First-principles data

Calculations on Zn3WN4 (I-42m) with DFT-r2SCAN yield an electron effective mass of 0.66 m0.